First-principles data

At the PBEsol level, Hf2CrN (P63/mmc) (remark: not the ground state) shows a bulk modulus of 157 GPa. At the MACE-MPA-0 (machine-learned potential) level, NaSbS (No. 11) shows a bulk modulus of 19 GPa. At the r2SCAN level, Pt2SO (Fmmm) shows a bulk modulus of 163 GPa. At the PBEsol level, LaAuGaAl₂ (No. 44) shows a bulk modulus of 92 GPa. At the LDA level, Ca₂SnTe₃ (No. 71) shows a bulk modulus of 46 GPa. At the SG4 level, ordered PtSe₀.₂₅S₀.₇₅ (No. 121) shows a bulk modulus of 141 GPa. At the PBEsol level, ordered Ba₀.₅Sr₀.₅Zn₂ (No. 44) shows a bulk modulus of 37 GPa. At the N12 level, Na₂Mg₂AsSb (No. 99) shows a bulk modulus of 33 GPa. At the MACE-MPA-0 (machine-learned potential) level, Y₂CoPtB (No. 123) shows a bulk modulus of 102 GPa. According to PBEsol, Ba5S4Se (C2/m) has a bulk modulus of 45 GPa. According to PET-MAD-S 1.6 (machine-learned potential), TaVN₂ (No. 31) (remark: doubtful: the cell is unstable against strain in DFT) has a bulk modulus of 227 GPa. At the vdW-DF2 level, AgCuAl₂Se₄ (No. 82) shows a bulk modulus of 48 GPa.